formula & symmetry & system & experimental value & method & remark & result \\
\hline
LaCmBr3Cl3 & P-6 & -3% uniaxial strain along [11-20] & - & DFT-PBEsol & - & c lattice constant 4.356 Å; density ρ 5.726 g cm⁻³; average nearest-neighbor distance ⟨dNN⟩ 2.924 Å; d_min(La–first shell) 2.897 Å; longest La bond length in the first coordination shell 3.076 Å; average lateral strain 0.808 % \\
Sn2Mg5 & No. 12 & - & - & DFT-PBEsol & - & Mg-site bond length averaged over the 12 nearest neighbours 3.167 Å \\
B3 HfN & - & - & HfN (Fm-3m): shear modulus 141 GPa (isotropic average); HfN (cubic, Fm-3m): Poisson's ratio 0.25; HfN (fcc, Fm-3m): Young's modulus 530 GPa & MACE-MPA-0 (machine-learned potential) & - & G_Hill 70.41 GPa; Young's modulus E in the Hill approximation 186.4 GPa; relative energy vs. the P63/mmc polymorph 264.0 meV atom⁻¹; Hill-averaged Poisson ratio 0.323; polycrystalline longitudinal sound velocity 4.909 km s⁻¹; transverse wave speed cT in a polycrystalline solid 2.509 km s⁻¹ \\
C4Cl3CoO4Si & No. 146 & +1.5% [11-20] uniaxial strain & - & rVV10 & - & me* 3.58 m_e \\
BiHfBa2O6 & No. 148 & - & - & DFT-r2SCAN & - & calculated electronic band gap 0.00 eV \\
LaY2B6 & R-3m & - & - & DFT-r2SCAN & - & volume per atom 12.9 Å³/atom \\
Al5InSbAs5 & No. 156 & pressurized to 2 GPa & - & PET-OMAD-S (machine-learned potential) & - & volume per atom 24.0 Å³/atom \\
CoPt2Ni3Si6 & P4mm & - & - & DFT-HSE06 & - & calculated electronic band gap 0.00 eV \\
Ru2PtNiAl4 & P4mm & - & - & PET-OMat-S (machine-learned potential) & - & compression modulus 181 GPa \\
TlBa2SbO6 & No. 225 & biaxially strained by -3% in the (001) plane & - & PET-MAD-S 1.6 (machine-learned potential) & - & elastic strain energy 23.22 meV atom⁻¹; mean in-plane stress σ∥ (positive = tensile) -8.945 GPa \\
Sb2S3 & - & isolated sheet & - & DFT-r2SCAN & doubtful: the cells may differ in a second way, such as a distortion that only some of them made, so their differences needn't come from the stated change & vertical distance between the top and bottom atoms 6.830 Å; b lattice parameter 9.290 Å \\
MgCa4Te5 & No. 166 & - & - & DFT-HSE06 & - & ΔEf -1.65 eV per atom \\